Computed values

| Formula | Symmetry | Case | experiment | Functional | Remark | Result |
|---|---|---|---|---|---|---|
| TaPd | P4/mmm | (110) slab, 11.8 Å thick layer | - | r2SCAN+SOC | - | vacuum work function 4.29 eV |
| In2HgTe2 | P-1 | - | - | SG4 | - | electronic DOS in a window of about ±0.4 eV centered on the Fermi energy 0.363 states/eV per atom |
| WMoO6 | Pm | two-dimensional crystal, number of layers: 1 | - | GW (G₀W₀@r2SCAN) | - | calculated Eg 3.22 eV |
| TaCrN | P31m | (10-10) slab, 8.7 Å thick layer | - | r²SCAN | doubtful | magnetic moment 0.36 μB/atom |
| FrZnBi | - | (11-20) film, about 9 Å thick, with Sb for the outermost Bi | - | HSE | - | calculated minimum direct band gap 1.440 eV |
| CuSn2As3 | Cc | - | - | r2SCAN+D3(BJ) | - | calculated Eg 0.00 eV |
| Ta2Ni3 | P4/nmm | (100) slab, 4.7 Å thick layer | - | GGA-PBEsol | - | electronic DOS in a window of about ±0.2 eV centered on the Fermi energy 1.266 states/eV per atom |
| Mg2Zn3S4Te | R3m | (11-20) slab, 5.9 Å thick layer | - | N12 | - | electron affinity χ 3.06 eV |
| Ba2Mg6Sn3 | P-62m | (10-10) slab, 15.1 Å thick layer | - | HSE | - | vacuum work function 2.99 eV |
| ScAg2Sb | P4/mmm | neutral Sb-on-Sc antisite, 32-atom cell, from the pure elements | - | r2SCAN-L | doubtful: it includes the strain energy of another functional's geometry | defect formation enthalpy ΔHf 3.42 eV |
| chalcopyrite zinc germanium diphosphide | I-42d | Ru substituting for Zn, 1 of 8 replaced | undoped ZnGeP2 (chalcopyrite, I-42d): band gap 2.2 eV (0 K, direct) | mTASK | doubtful | calculated largest energy gap near the Fermi level 0.607 eV |
| Mg9CdAu6 | P-6 | near configuration | - | optB88-vdW | doubtful: it includes the strain energy of another functional's geometry | pair association energy (negative favors association) 0.082 eV |
| NaTl2MnCl6 | I4/m | neutral native Tl interstitial, 30 atoms/cell | - | r2SCAN+rVV10 | - | net μ_spin per cell 13 Bohr magnetons; maximum spin magnetic moment on a single atom 4.419 Bohr magnetons |
| L12 CrPt3 | Pm-3m | Nb substituting for Cr, 1 in 8 | - | r²SCAN | - | cell parameter a 3.907 angstrom; average of the 12 shortest interatomic distances from the doping site 2.756 angstrom; relative variation of the volume per atom 1.014 % |
| Sc2FeS4 | I41/amd | Cd substituting for Fe, 1 in 4 | - | GGA-PBEsol | - | cell parameter a 7.365 angstrom; unit cell dimension c 10.42 angstrom; average of the 4 shortest interatomic distances from the doping site 2.462 angstrom; relative variation of the volume per atom 2.502 % |
| Pd3TlH | Pm-3m | Pb substituting for Tl, 1 of 7 replaced | - | GGA-PBEsol | - | substitution energy -0.05 eV |